Computed values

Q: What does PBEsol give for Sn5C2Si3 (Imm2)?
A: The formation energy is 0.8 eV per atom.

Q: What does r2SCAN+D4 give for trigonal In3Ga2BSb6 (P3m1) (remark: doubtful: it includes the strain energy of another functional's geometry)?
A: The formation energy is 0.0 eV per atom.

Q: What does PET-OMAD-S (machine-learned potential) give for orthorhombic MgRh4In3 (Cmmm)?
A: The formation energy is -0.5 eV per atom.

Task: estimate the LDA result for ZnHg2S2Se (C2).
Answer: formation energy -0.4 eV per atom